Computed values

Task: estimate the DFT-r2SCAN result for Pb₂HfSr₃O₉ (space group Cmmm) (remark: doubtful).
Answer: hole eff. mass (directional harmonic avg.) 1.308 m_0

Q: What does PET-OMAD-S (machine-learned potential) give for SnGeO₄ (space group I4̄m2) (uniaxial [001] strain of +1.2%)?
A: The lowest zone-centre optic mode frequency (negative when imaginary) is 147.4 cm-1.

Task: estimate the DFT-HSE06 result for Mo4SSe5Te2 (space group Pm) (-2.25% uniaxial strain along [010]).
Answer: computed band-gap energy 0.96 eV

Q: What does PBE+U give for Zn₂Pb₂Se₃Te (space group Pm)?
A: The hole eff. mass (directional harmonic avg.) is 0.631 m_0.

Q: What does LAK give for V2AlO4 (space group Imma)?
A: The magnetic moment per atom is 0.71 μB/atom.

Q: What does DFT-PBE give for TaNbC₂ (space group P4/mmm)?
A: The E_f is -0.64 eV/atom.

Task: estimate the DFT-PBE result for Zr₃TiO₈ (space group I4/mmm) (same cell size and shape as HfZr₃O₈) (remark: doubtful).
Answer: hole eff. mass (directional harmonic avg.) 0.707 m_0

Q: What does AM05 give for CdKSb (space group P4/nmm) (uniaxial [110] strain of +0.75%) (remark: without LO-TO splitting)?
A: The ω_max(Γ) is 142 cm-1.

Q: What does vdW-DF-cx give for Ir₂MgSi (space group Fm3̄m)?
A: The lowest zone-centre optic mode frequency (negative when imaginary) is 156.2 cm-1.

Q: What does DFT-PBEsol give for GeSiO₄ (space group P2) (uniaxial [001] strain of -1%)?
A: The static relative permittivity is 5.6.

Task: estimate the DFT-r2SCAN result for MgZnHgTe3 (space group Imm2) (+1% biaxial strain in the (001) plane).
Answer: electron effective mass m* 0.10 m_0

Task: estimate the DFT-PBE result for Mn₄MgO₈ (space group R3̄m) (remark: doubtful: it includes the strain energy of another functional's geometry).
Answer: E_f -1.80 eV/atom